Crystal	Case	Functional	Remark	Gallium-71 quadrupolar coupling C_Q [MHz]
amorphous InGaZnO₄ (a-InGaZnO₄)	Ga atom (bonded to 4 O; 3.80 Å from the defect) at interstitial H (charge -1; as H on metal; nearest metals Ga at 1.8 Å, In at 2.0 Å, Zn at 2.3 Å, Ga at 2.9 Å and In at 3.2 Å)	LAK on r²SCAN geometries	such values missed their lab check; a learned potential made the glass; usually not the lowest form at this charge; includes a lasting rearrangement of the glass; the sign means little, as η is near 1	17.4